Q: What does BEEF-vdW give for inverse perovskite AlYb<sub>3</sub>C?
A: The reflectivity at 589 nm is 46.17 %, the refractive index n (λ = 589 nm) is 1.242, the extinction coefficient k at 589 nm is 2.050, the refractive index n (λ = 193 nm) is 0.598 and the extinction coefficient k at 193 nm is 1.124.

Task: estimate the BEEF-vdW result for Ta3Au5 (space group P4/mmm).
Answer: reflectivity at 589 nm 53.94 %, refractive index n (λ = 589 nm) 3.381, extinction coefficient k at 589 nm 3.189, refractive index n (λ = 193 nm) 1.831 and extinction coefficient k at 193 nm 2.141